Simulation summary

Compound; Symmetry; Method; Remark; Result
rhombohedral Au₅Pb; R32; MACE-MPA-0 (machine-learned potential); -; "G_Hill 9.07 GPa; VRH-averaged elastic modulus E 26.31 GPa; elastic stiffness coefficient c11 89.24 GPa; elastic stiffness coefficient c12 79.77 GPa; elastic stiffness coefficient c13 92.05 GPa; elastic stiffness coefficient c33 126.8 GPa"
Li2AlIrO4; P2/m; N12; -; "G_Hill 74.90 GPa; VRH-averaged elastic modulus E 192.2 GPa; Hill-averaged Poisson ratio 0.283; vL (polycrystal) 5.934 km/s; transverse sound velocity vt of the polycrystalline aggregate 3.266 km/s"
monoclinic RbVOBr₄; C2; SOGGA; -; "G_Hill 4.11 GPa; VRH-averaged elastic modulus E 10.46 GPa; Hill-averaged Poisson ratio 0.272; vL (polycrystal) 1.805 km/s; transverse sound velocity vt of the polycrystalline aggregate 1.010 km/s; θD from the mean sound velocity 110.5 K"
trigonal Na₂HfF₆; P3̄1m; DFT (PBEsol); -; "G_Hill 23.11 GPa; VRH-averaged elastic modulus E 58.79 GPa; elastic stiffness coefficient c11 65.19 GPa; elastic stiffness coefficient c12 24.94 GPa; elastic stiffness coefficient c13 34.83 GPa"
orthorhombic Nb₂VMn₃Al₆; Imm2; MACE-MPA-0 (machine-learned potential); -; "G_Hill 43.20 GPa; VRH-averaged elastic modulus E 117.9 GPa; ω_max(Γ) of the simulation cell 404.1 cm-1; ΔE_mix vs. F4̄3m VMnAl₂ and F4̄3m NbMnAl₂ -8.436 meV/atom; Hill-averaged Poisson ratio 0.364; vL (polycrystal) 5.977 km/s"
orthorhombic Nb₃Ru₆Mn₂Fe; Immm; PET-OMat-S (machine-learned potential); -; "G_Hill 86.94 GPa; VRH-averaged elastic modulus E 230.5 GPa; ω_max(Γ) of the simulation cell 236.1 cm-1; ΔE_mix vs. Fm3̄m NbRu₂Fe and Fm3̄m NbRu₂Mn -0.465 meV/atom; Hill-averaged Poisson ratio 0.326; vL (polycrystal) 5.881 km/s"
rhombohedral InScAl₃N₅; R3m; PET-MAD-S 1.6 (machine-learned potential); -; "G_Hill 74.58 GPa; VRH-averaged elastic modulus E 195.4 GPa; elastic stiffness coefficient c11 308.1 GPa; elastic stiffness coefficient c12 108.8 GPa; elastic stiffness coefficient c13 82.69 GPa; elastic stiffness coefficient c33 383.7 GPa"
monoclinic Sn₂SSe₃; C2/m; PET-MAD-S 1.6+D3(BJ) (machine-learned potential); -; "G_Hill 18.67 GPa; VRH-averaged elastic modulus E 47.36 GPa; Hill-averaged Poisson ratio 0.268"
tetragonal ZrTiPdIn; P4mm; MACE-MPA-0 (machine-learned potential); -; "G_Hill 33.19 GPa; VRH-averaged elastic modulus E 90.17 GPa; elastic stiffness coefficient c11 135.1 GPa; elastic stiffness coefficient c12 78.65 GPa; elastic stiffness coefficient c13 99.66 GPa; elastic stiffness coefficient c33 133.1 GPa"
triclinic AgGeSiAsP₂; P1; SevenNet-0 (machine-learned potential); doubtful: it relaxed to a cell whose proportions differ from the given one's by over 8%; "G_Hill 17.76 GPa; VRH-averaged elastic modulus E 48.23 GPa; ω_max(Γ) of the simulation cell 408.1 cm-1; ΔE_mix vs. Cm AgGeSiP₃ and Cm AgGeSiAs₃ -23.38 meV/atom; Hill-averaged Poisson ratio 0.358; vL (polycrystal) 4.246 km/s"
orthorhombic GaAl₃N₃P; Amm2; PET-OMat-S (machine-learned potential); -; "G_Hill 77.31 GPa; VRH-averaged elastic modulus E 195.5 GPa; Hill-averaged Poisson ratio 0.265; Vickers hardness predicted by an empirical model 11.67 GPa; vL (polycrystal) 8.229 km/s; transverse sound velocity vt of the polycrystalline aggregate 4.655 km/s"
LiBaP; Cmcm; PET-OMAD-S (machine-learned potential); -; "G_Hill 27.99 GPa; VRH-averaged elastic modulus E 67.71 GPa; Hill-averaged Poisson ratio 0.209; vL (polycrystal) 4.412 km/s; transverse sound velocity vt of the polycrystalline aggregate 2.675 km/s; θD from the mean sound velocity 301.8 K"
tetragonal Ga₂AlP₂As; I4̄m2; PET-OMat-S (machine-learned potential); -; "G_Hill 44.73 GPa; VRH-averaged elastic modulus E 111.2 GPa; elastic stiffness coefficient c11 139.4 GPa; elastic stiffness coefficient c12 26.19 GPa; elastic stiffness coefficient c13 51.34 GPa; elastic stiffness coefficient c33 112.2 GPa"
monoclinic MgSiAs₂; Cm; PET-MAD-S 1.6 (machine-learned potential); -; "G_Hill 28.94 GPa; VRH-averaged elastic modulus E 74.31 GPa; Hill-averaged Poisson ratio 0.284; vL (polycrystal) 5.193 km/s; transverse sound velocity vt of the polycrystalline aggregate 2.854 km/s; θD from the mean sound velocity 330.1 K"
tetragonal TaAlC₂; P4/mmm; SevenNet-0 (machine-learned potential); -; "G_Hill 133.3 GPa; VRH-averaged elastic modulus E 332.8 GPa; elastic stiffness coefficient c11 363.7 GPa; elastic stiffness coefficient c12 130.1 GPa; elastic stiffness coefficient c13 133.3 GPa; elastic stiffness coefficient c33 479.6 GPa"
trigonal Nb₃Ta₂Mo₄; P3̄m1; MACE-MPA-0 (machine-learned potential); -; "G_Hill 72.28 GPa; VRH-averaged elastic modulus E 197.8 GPa; elastic stiffness coefficient c11 350.8 GPa; elastic stiffness coefficient c12 191.6 GPa; elastic stiffness coefficient c13 220.5 GPa; elastic stiffness coefficient c33 293.0 GPa"
rhombohedral Sr₂AuP; R3m; PET-OMAD-S (machine-learned potential); -; "G_Hill 16.13 GPa; VRH-averaged elastic modulus E 42.11 GPa; elastic stiffness coefficient c11 55.03 GPa; elastic stiffness coefficient c12 27.77 GPa; elastic stiffness coefficient c13 24.31 GPa; elastic stiffness coefficient c33 61.12 GPa"
K2CdSnO4; I-4; MACE-MPA-0 (machine-learned potential); doubtful: it relaxed to a cell whose proportions differ from the given one's by over 8%; "G_Hill 12.78 GPa; VRH-averaged elastic modulus E 34.65 GPa; elastic stiffness coefficient c11 83.70 GPa; elastic stiffness coefficient c12 29.17 GPa; elastic stiffness coefficient c13 36.16 GPa; elastic stiffness coefficient c33 35.22 GPa"
Hf3TiN; Pm-3m; SevenNet-0 (machine-learned potential); -; "G_Hill 48.66 GPa; VRH-averaged elastic modulus E 133.5 GPa; elastic stiffness coefficient c11 303.7 GPa; elastic stiffness coefficient c12 108.5 GPa; elastic stiffness coefficient c44 29.31 GPa; Hill-averaged Poisson ratio 0.372"
orthorhombic InGaAlAs₃; Imm2; PET-OMAD-S+D3(BJ) (machine-learned potential); -; "G_Hill 30.45 GPa; VRH-averaged elastic modulus E 79.22 GPa; Hill-averaged Poisson ratio 0.301; Vickers hardness predicted by an empirical model 4.598 GPa; vL (polycrystal) 4.588 km/s; transverse sound velocity vt of the polycrystalline aggregate 2.449 km/s"
TiMo2Pt; Ama2; EAM (force field); -; "G_Hill 80.27 GPa; VRH-averaged elastic modulus E 213.9 GPa; Hill-averaged Poisson ratio 0.332; vL (polycrystal) 5.380 km/s; transverse sound velocity vt of the polycrystalline aggregate 2.696 km/s; θD from the mean sound velocity 354.7 K"
orthorhombic In₂Al₃P₅; Imm2; PET-MAD-S 1.6 (machine-learned potential); -; "G_Hill 39.08 GPa; VRH-averaged elastic modulus E 99.49 GPa; Hill-averaged Poisson ratio 0.273; Vickers hardness predicted by an empirical model 5.901 GPa; vL (polycrystal) 6.026 km/s; transverse sound velocity vt of the polycrystalline aggregate 3.368 km/s"
monoclinic Cs₂NaRhI₄Br₂; C2/m; DFT (PBEsol); -; "G_Hill 4.20 GPa; VRH-averaged elastic modulus E 10.68 GPa; Hill-averaged Poisson ratio 0.271; vL (polycrystal) 1.705 km/s; transverse sound velocity vt of the polycrystalline aggregate 0.955 km/s"
monoclinic Mg₂Ge₂PAs₃; C2; MACE-MPA-0+D3(BJ) (machine-learned potential); -; "G_Hill 19.84 GPa; VRH-averaged elastic modulus E 54.03 GPa; Hill-averaged Poisson ratio 0.362; vL (polycrystal) 4.831 km/s; transverse sound velocity vt of the polycrystalline aggregate 2.248 km/s; θD from the mean sound velocity 262.1 K"
orthorhombic Al₄GeSnO₁₀; Amm2; SevenNet-0+D3(BJ) (machine-learned potential); -; "G_Hill 84.27 GPa; VRH-averaged elastic modulus E 218.9 GPa; Hill-averaged Poisson ratio 0.298; vL (polycrystal) 8.061 km/s; transverse sound velocity vt of the polycrystalline aggregate 4.320 km/s; θD from the mean sound velocity 654.8 K"
cubic Nb₆PtAu; Pm3̄; PET-OMAD-S (machine-learned potential); -; "G_Hill 67.06 GPa; VRH-averaged elastic modulus E 179.8 GPa; ω_max(Γ) of the simulation cell 252.7 cm-1; ΔE_mix vs. Pm3̄n Nb₃Pt and Pm3̄n Nb₃Au 0.084 meV/atom; Hill-averaged Poisson ratio 0.341; vL (polycrystal) 4.911 km/s"
SrCa3Zn2; P4mm; PET-MAD-S 1.6 (machine-learned potential); -; "G_Hill 17.05 GPa; VRH-averaged elastic modulus E 41.14 GPa; elastic stiffness coefficient c11 47.95 GPa; elastic stiffness coefficient c12 8.90 GPa; elastic stiffness coefficient c13 14.07 GPa; elastic stiffness coefficient c33 40.12 GPa"
tetragonal MgCaTe₂; P4/mmm; DFT (PBEsol); -; "G_Hill 26.88 GPa; VRH-averaged elastic modulus E 67.02 GPa; elastic stiffness coefficient c11 78.99 GPa; elastic stiffness coefficient c12 34.38 GPa; elastic stiffness coefficient c13 18.94 GPa"
chalcopyrite CuInS₂; -; DFT (PBEsol); -; "G_Hill 26.54 GPa; VRH-averaged elastic modulus E 71.29 GPa; elastic stiffness coefficient c11 96.12 GPa; elastic stiffness coefficient c12 64.67 GPa; elastic stiffness coefficient c13 65.73 GPa; elastic stiffness coefficient c33 97.11 GPa"
rhombohedral Ba₃PtAu₂P₃; R32; PET-OMat-S (machine-learned potential); -; "G_Hill 28.61 GPa; VRH-averaged elastic modulus E 74.67 GPa; elastic stiffness coefficient c11 112.0 GPa; elastic stiffness coefficient c12 45.77 GPa; elastic stiffness coefficient c13 43.73 GPa; elastic stiffness coefficient c33 87.80 GPa"
trigonal Ga₃Al₂BAs₆; P3m1; PET-OMAD-S (machine-learned potential); -; "G_Hill 39.74 GPa; VRH-averaged elastic modulus E 100.7 GPa; elastic stiffness coefficient c11 128.1 GPa; elastic stiffness coefficient c12 46.09 GPa; elastic stiffness coefficient c13 37.16 GPa; elastic stiffness coefficient c33 152.0 GPa"
hexagonal KGaO₂; P6₃/mmc; DFT (LDA); -; "G_Hill 67.62 GPa; VRH-averaged elastic modulus E 173.2 GPa; elastic stiffness coefficient c11 238.5 GPa; elastic stiffness coefficient c12 106.9 GPa; elastic stiffness coefficient c13 59.69 GPa"